{"compound": "elementary step CN* -> C* + N* on the Ir(211) surface", "method": "r²SCAN+rVV10//rev-vdW-DF2", "remark": "not checked against measurements", "reaction energy (each species adsorbed separately) [eV]": -0.18}